Q: What does SCAN+rVV10 give for Ga2AlPSe3 [Cm]?
A: The mean electron mass is 0.15 m_e.

Task: estimate the GLLB-SC result for GeHBr3 [P63].
Answer: mean electron mass 0.99 m_e

Task: estimate the rVV10 result for C29H23OP [Cc] (at p = 2 GPa) (remark: doubtful).
Answer: mean electron mass 4.53 m_e

Task: estimate the r²SCAN+D3(BJ) result for CI2Se4 [Pna21] (remark: doubtful: it relaxed to a cell whose proportions differ from the given one's by over 8%).
Answer: mean electron mass 0.52 m_e

Q: What does HSE06+D3 give for TiSnPtS6 [R3] (under biaxial strain of -1% in the (0001) plane)?
A: The mean electron mass is 1.18 m_e.

Task: estimate the DFT (PBEsol) result for Pb2Mg6Se7S [Cm] (remark: doubtful: it relaxed to a cell whose proportions differ from the given one's by over 8%).
Answer: mean electron mass 0.29 m_e

Task: estimate the WC result for magnesium monoxide [Pm-3m] (at p = 16 GPa).
Answer: mean electron mass 0.31 m_e

Task: estimate the rev-vdW-DF2 result for dimercury diiodide [I4/mmm] (at p = 2 GPa).
Answer: mean electron mass 0.15 m_e

Task: estimate the HISS result for La2OS2 [P4/nmm].
Answer: mean electron mass 0.43 m_e

Q: What does DFT (PBEsol) give for MgPb3S4 [R-3m] (remark: doubtful: the gap is so narrow that the bands may be inverted)?
A: The mean electron mass is 0.26 m_e.

Task: estimate the r²SCAN+D3(BJ)-ATM result for C6HF5O [Cc] (-1% uniaxial strain along [100]).
Answer: mean electron mass 0.65 m_e

Q: What does r²SCAN+D3(BJ) give for C16H20S2 [P-1] (remark: doubtful)?
A: The mean electron mass is 2.71 m_e.

Task: estimate the mTASK result for AgHg2AlS4 [I-42m].
Answer: mean electron mass 0.21 m_e

Task: estimate the r2SCAN meta-GGA result for Ga6AlInAs7Sb [Cm] (-1.5% uniaxial strain along [001], other dimensions held).
Answer: mean electron mass 0.07 m_e

Q: What does rVV10 give for monoclinic benzene (C6H6) [P21/c]?
A: The mean electron mass is 1.41 m_e.

Q: What does TASK give for pseudobrookite-type dialuminium titanium pentaoxide (under biaxial strain of +2.4% in the (001) plane)?
A: The mean electron mass is 3.01 m_e.